r2SCAN+U gives CoInCl3 [Pnma] a crystal density of 3.98 g cm⁻³ and a formation energy with respect to competing phases of 119 meV per atom.

r2SCAN gives Cs2NaCuCl6 [#225] a net magnetic moment μ of 0.0 μ_B/atom.